We ran PBEsol on NaScS2 (R-3m) and found that its mean atomic volume is 19.7 Å³ per atom.
When Rb2TeBr4I2 (C2/m) (lattice fixed to that of K2TeBr4I2) is calculated with PBEsol (remark: without LO-TO splitting), the maximum zone-center phonon frequency (no LO-TO splitting) is 192 1/cm.